Simulation summary

| formula | symmetry | case | theory | remark | result |
|---|---|---|---|---|---|
| the gas-phase dissociation ReOF5 → ReF5 + O | - | - | B2GP-PLYP-D3(BJ)//ωB97X-D3(BJ) | not checked against measurements | bond dissociation energy (BDE) at 0 K 5.34 eV |
| amorphous Si2N2O with 1.7 NH2, 3.4 OH and 3.4 NH per nm² | - | surface O atom (bonded to H and Si; 0.4 Å below the surface's top heavy atom) | r2SCAN on r2SCAN+rVV10 geometries | one small patch, and a learned potential made the glass; the surface is metastable, as it has a lower form | ground-state QTAIM charge of O -1.46 e; Q_Bader of O (final state, incl. core-hole charge) -0.85 e |
| an isolated pair of neutral S and Nb atoms | - | lowest electronic state found, spin-unrestricted | scalar-relativistic r2SCAN | - | ⟨S**2⟩ at r = 0.5 Å 0.75; ⟨S**2⟩ at r = 0.6 Å 0.75; ⟨S**2⟩ at r = 0.7 Å 0.75; ⟨S**2⟩ at r = 0.8 Å 0.76; ⟨S**2⟩ at r = 0.9 Å 0.75; ⟨S**2⟩ at r = 1 Å 0.75 |
| gaseous GaF2 | - | name: gallium difluoride | ωB97M-V without VV10//ωB97X-D3(BJ) | - | magnitude of the dipole moment 2.57 D |
| gaseous F2 | - | name: fluorine | r2SCAN-D4//ωB97X-D3(BJ) | not checked against measurements | adiabatic electron affinity (anion strongly elongated) 3.55 eV; VDE at the anion's greatly elongated equilibrium geometry 4.87 eV |
| In-Ga-Zn oxide (amorphous, 1:1:2 metal atomic ratio) | - | O atom (bonded to 1 In, 1 Ga and 2 Zn at 1.81 to 2.19 Å), quenched structure 1, no defects | r2SCAN with semicore states | such values missed their lab check; a learned potential made the glass | ¹⁷O quadrupolar coupling constant C_Q -2.19 MHz |
| gaseous Sn(tBu)(NMe2)3 | - | name: (tert-butyl)tris(dimethylamido)tin | binary-encounter-Bethe (BEB) theory on Hartree-Fock orbitals with an ωB97M-V threshold | not checked against measurements | total electron-impact ionization cross section at 50 eV 35.7 Å²; total electron-impact ionization cross section at 70 eV 37.9 Å²; total electron-impact ionization cross section at 100 eV 36.9 Å²; total electron-impact ionization cross section at 200 eV 29.2 Å²; total electron-impact ionization cross section at 500 eV 17.0 Å²; total electron-impact ionization cross section at 1000 eV 10.3 Å² |
| orthorhombic TiPdGe | Pnma, no. 62 | r2SCAN-relaxed structure, b < a < c | r2SCAN + spin-orbit coupling + Boltzmann transport with a constant mean free path | the same calculation in r2SCAN missed its lab check; its Fermi surface is small, so slight doping could change this greatly | apparent charge-carrier density from the modulus of the mean Hall constant at 295 K 0.142 ×10²² cm⁻³; Hall mobility per nanometre of carrier mean free path (T = 295 K) 2.66 cm2/V·s |